Compound; Space group; Method; Result
Rb3Ce2MgSe6; C2/m, monoclinic; r2SCAN+rVV10; "shortest Mg–Se bond length 2.85 Å; shortest Ce–Se bond length 2.91 Å; shortest Rb–Se bond length 3.40 Å"
Mg2AgGa2; P4/mbm, tetragonal; r2SCAN; "nearest-neighbour Ga–Ga distance 2.53 Å; shortest Ag–Ga bond length 2.62 Å; shortest Mg–Ga bond length 2.81 Å"
Cs2LiCr(CN)6; Fm-3m, cubic; r2SCAN; "shortest C–N bond length 1.16 Å; shortest Cr–C bond length 2.04 Å; shortest Li–N bond length 2.18 Å; shortest Cs–N bond length 3.84 Å"
ordered Ba0.25Sr0.75Pd2; R3m, rhombohedral; r2SCAN; "nearest-neighbour Pd–Pd distance 2.77 Å; shortest Sr–Pd bond length 3.24 Å; shortest Ba–Pd bond length 3.28 Å"
HoMo6S8; R-3; r2SCAN; "shortest Mo–S bond length 2.41 Å; shortest Ho–S bond length 2.69 Å"
TlHgO(PO4); C2/c, monoclinic; r2SCAN; "shortest P–O bond length 1.54 Å; shortest Hg–O bond length 2.06 Å; shortest Tl–O bond length 2.09 Å"
Rb3SrCa2Cl9; P-3m1, trigonal; r2SCAN+rVV10; "shortest Ca–Cl bond length 2.66 Å; shortest Sr–Cl bond length 2.80 Å; shortest Rb–Cl bond length 3.71 Å"
LaPt3P; I4mm; r2SCAN; "shortest Pt–P bond length 2.30 Å; shortest La–Pt bond length 3.02 Å"